First-principles data

Q: What does r²SCAN give for BaSe3 (space group C2/m) (remark: doubtful)?
A: The relative energy vs. the P-421m polymorph is 93.64 meV per atom.